Computed values

At the MACE-MPA-0 (machine-learned potential) level, Fe3Ir (P63/mmc) shows a Hill shear modulus of 35.45 GPa, an E_Hill of 90.55 GPa, a C11 of 118.1 GPa, a C12 of 82.04 GPa, a C13 of 2.10 GPa and a C33 of 201.0 GPa.

At the DFT-LDA level, ordered PtSe0.5S0.5 (P4/mmm, No. 123) shows a D(E) averaged from about 0.2 eV below to about 0.2 eV above E_F of 0.508 states/eV per atom and a Fermi-surface average of v_F of 10.56 10⁵ m/s.

According to GGA-PBEsol, the strontium ruthenium oxide Sr3RuO6 (C2/m, No. 12) (uniaxial strain ε = -0.5% along [100]) has a magnetization M of 0.20 Bohr magnetons per atom.

According to r2SCAN+rVV10, the Fe-Co-Ni compound Fe3CoNi8 (Cmmm, No. 65) ((001) in-plane biaxial strain of +1.5%) has a magnetization M of 1.38 Bohr magnetons per atom.